[PET-OMat-S+D3(BJ) (machine-learned potential)] Sn₃S₂Se₄ [C2/m]: shear modulus (Hill average) = 18.56 GPa, Young's modulus (Hill average) = 47.06 GPa, Poisson's ratio (Hill average) = 0.268